tetragonal Ag1 O8 Te2 Y1 (I-4, No. 82), at 300 K; r2SCAN meta-GGA; lattice thermal conductivity κL in the a direction: 2.4 W/(m K); κ_lat (b axis): 2.4 W/(m K); lattice thermal conductivity κl in the c direction: 1.7 W/(m K)
LaPaN2Te (I4mm); r2SCAN meta-GGA (remark: without LO-TO splitting); highest Γ-point phonon frequency: 518 1/cm
MnGa2MoO6 (C2/c), at 600 K; r2SCAN+U; upper cut-off frequency enclosing 50% of the integrated spectral thermal conductivity κ(ω) for 100 nm grains: 76 1/cm; upper cut-off frequency enclosing 90% of the integrated spectral thermal conductivity κ(ω) for 100 nm grains: 210 1/cm
monoclinic Cd1 Mg5 S6 (C2/m, No. 12), free carriers (electrons); HSE06 + SOC; Seebeck coefficient at 600 K and a carrier concentration of 1e+18 cm⁻³: -543 μV/K; Seebeck coefficient at 600 K and a carrier concentration of 1e+19 cm⁻³: -347 μV/K; Seebeck coefficient at 600 K and a carrier concentration of 1e+20 cm⁻³: -163 μV/K; Seebeck coefficient at 600 K and a carrier concentration of 1e+21 cm⁻³: -43 μV/K